We ran HSE12 on Ga substituting for Sn (GaSn) (10-fold site) in Pd2AgSn4 [R-3m] (1 out of 16) and found that its electronic density of states near the Fermi level (within about 0.4 eV) is 0.311 states/eV per atom.
We ran HSE06 hybrid DFT on NbV2Cr [C2/m] and found that its electronic density of states near the Fermi level (within about 0.4 eV) is 0.682 states/eV per atom and its mixing energy relative to V3Cr and Nb3Cr in the Immm structure is 26.88 meV/atom.
When Mg2Pd2In3(1 0 0) surface [C2/m] (13.7 Å thick film) is calculated with DFT (PBEsol), the specific surface energy is 1.02 J m-2.
When Mg2Y3In(1 1 0) surface [P4/mmm] (8.0 Å thick film) is calculated with r2SCAN meta-GGA, the theoretical band gap is 0.00 eV.
When La substituting for Nb (LaNb) (12-fold site) in Nb5Te4 [I4/m] (1 out of 15) is calculated with HSEsol, the electronic density of states near the Fermi level (within about 0.4 eV) is 0.504 states/eV per atom.
We ran DFT (PBEsol) on Np2NSb(11-20) surface [R-3m] (5.0 Å thick film) and found that its nearest-neighbor distance averaged over all atoms is 2.492 Å, its slab thickness between the outermost nuclei is 3.770 Å and its shortest interatomic contact is 2.220 Å.
We ran MS-PBEl on the (10-10) surface of YRhZn [P-62m] (6.1 Å film) and found that its electronic density of states near the Fermi level (within about 0.2 eV) is 0.551 states/eV per atom.
We ran DFT (PBEsol) on the (110) surface of MnNi2Al3 [P4/mmm] (5.9 Å film) and found that its electronic density of states near the Fermi level (within about 0.2 eV) is 0.658 states/eV per atom, its near-EF spin polarization is -11.95 % and its largest local spin magnetic moment μ_spin is 2.916 Bohr magnetons.
When a slab cut parallel to the (001) plane of Y2Pt6Al (approximately 12 Å thick, indexed in the ordered unit cell, with Pd on the outermost Pt sites) is calculated with HSE06 hybrid DFT, the electronic density of states near the Fermi level (within about 0.2 eV) is 0.284 states/eV per atom.
When a neutral vacancy on the O sublattice (VO) (site 2 of 4) in LaScGe2O7 [C2] (33-site supercell, all Δμ = 0 relative to the elemental phases) is calculated with HSE06 hybrid DFT, the E_form is 3.83 eV.
We ran r2SCAN meta-GGA on Sr4SSe3 [P2/c] and found that its unit cell dimension a is 7.615 Å, its lattice constant b is 8.794 Å and its cell parameter along the c axis is 7.612 Å.
We ran HSE06 hybrid DFT on Ti substituting for Ga (TiGa) (site 1 of 2) in hexagonal Ga2S3 (1 out of 12) and found that its unit cell dimension a is 6.549 Å, its cell parameter along the c axis is 18.08 Å, its average distance from the impurity site to the 4 nearest atoms is 2.443 Å and its volume change per atom is 0.500 %.
When Mg5RhHg [C2/m] is calculated with PET-OMAD-S (machine-learned potential), the cell volume per atom is 19.9 Å^3/atom.
We ran vdW-DF on Sc3HfCu2(1 1 0) surface [P4/mmm] (6.8 Å thick film) and found that its electronic density of states near the Fermi level (within about 0.2 eV) is 1.321 states/eV per atom.
When a slab cut parallel to the (0001) plane of Zr3In (roughly 10 Å in thickness, outermost In sites occupied by Sn) is calculated with HSE06 hybrid DFT, the work function Φ is 4.09 eV.
When KRb3Cd2Cl4Br4 [Amm2] is calculated with r2SCAN meta-GGA, the cell volume per atom is 33.0 Å^3/atom.
We ran r2SCAN meta-GGA on Ge substituting for Sn (GeSn) in Fe6SnSi [P4/mmm] (1 out of 4) and found that its electronic density of states near the Fermi level (within about 0.4 eV) is 0.714 states/eV per atom, its near-EF spin polarization is -43.17 %, its total magnetic moment per cell is 53.46 Bohr magnetons and its largest local spin magnetic moment μ_spin is 2.701 Bohr magnetons.
When Zn substituting for Al in Pt5AlSi [P4/mmm] (1 in 4) is calculated with DFT (PBEsol), the electronic density of states near the Fermi level (within about 0.4 eV) is 0.509 states/eV per atom.
When RuNi2Cu [Cm] is calculated with r2SCAN meta-GGA, the electronic density of states near the Fermi level (within about 0.4 eV) is 1.108 states/eV per atom, the near-EF spin polarization is -29.24 % and the largest local spin magnetic moment μ_spin is 0.772 Bohr magnetons.
We ran DFT-LDA on Ti3Si2Ge4 [C2] and found that its electronic density of states near the Fermi level (within about 0.4 eV) is 0.456 states/eV per atom.
We ran r2SCAN meta-GGA on a neutral N interstitial defect (N_i) in YNi4In [F-43m] (simulation box of 24 atoms) and found that its maximum host-atom displacement is 0.468 Å.
When Cu8Al3 [C2/m] is calculated with r2SCAN+SOC (remark: doubtful: it includes the strain energy of another functional's geometry), the E_form is -0.20 eV/atom.
When TiTaNi2Si4 [Pmm2] is calculated with HSE12, the electronic density of states near the Fermi level (within about 0.4 eV) is 0.400 states/eV per atom and the maximum zone-centre vibrational frequency of the computational cell is 408.7 1/cm.
We ran HSE06 hybrid DFT on a neutral vacancy on the Zn sublattice (VZn) (site 4 of 4) in HgZn4S4Se [Cm] (simulation box of 30 atoms) (remark: doubtful) and found that its total magnetic moment per cell is 0.500 Bohr magnetons and its largest local spin magnetic moment μ_spin is 0.089 Bohr magnetons.